monoclinic Ni4TlPb4Bi8 (P2_1) / r2SCAN / rigidity modulus 6 GPa / modulus of elasticity in tension 17 GPa
Li4Ge (I4/m) / r²SCAN+rVV10 / rigidity modulus 17 GPa / modulus of elasticity in tension 43 GPa
tetragonal Fe5Pt4Au (P4/m) / r2SCAN / rigidity modulus 88 GPa / modulus of elasticity in tension 230 GPa
rhombohedral Pd5Pt3As16 (R-3) / r²SCAN+rVV10 / rigidity modulus 81 GPa / modulus of elasticity in tension 203 GPa